{"compound": "Ac2MnScO6", "space_group": "#123", "method": "r2SCAN+U", "plasma frequency [eV]": 2.05, "√⟨v_F²⟩ [×10⁵ m/s]": 6.19, "ρ·λ [×10⁻¹⁶ Ω m²]": 73.8, "min. plasma freq. [eV]": 0.90, "maximum plasma frequency [eV]": 2.43, "ρ × λ (best axis) [×10⁻¹⁶ Ω m²]": 53.4}
{"compound": "HfZrCo", "space_group": "#46", "method": "DFT-r2SCAN", "plasma frequency [eV]": 2.56, "√⟨v_F²⟩ [×10⁵ m/s]": 2.47, "ρ·λ [×10⁻¹⁶ Ω m²]": 19.6, "min. plasma freq. [eV]": 2.54, "maximum plasma frequency [eV]": 2.60, "ρ × λ (best axis) [×10⁻¹⁶ Ω m²]": 18.8}
{"compound": "VPd4Ag", "space_group": "Pmmm", "method": "DFT-r2SCAN", "plasma frequency [eV]": 3.31, "√⟨v_F²⟩ [×10⁵ m/s]": 3.22, "ρ·λ [×10⁻¹⁶ Ω m²]": 16.0, "min. plasma freq. [eV]": 2.73, "maximum plasma frequency [eV]": 4.13, "ρ × λ (best axis) [×10⁻¹⁶ Ω m²]": 12.3}
{"compound": "Zr5Nb", "space_group": "#189", "method": "DFT-r2SCAN", "plasma frequency [eV]": 3.16, "√⟨v_F²⟩ [×10⁵ m/s]": 2.59, "ρ·λ [×10⁻¹⁶ Ω m²]": 14.2, "min. plasma freq. [eV]": 3.02, "maximum plasma frequency [eV]": 3.42, "ρ × λ (best axis) [×10⁻¹⁶ Ω m²]": 10.9}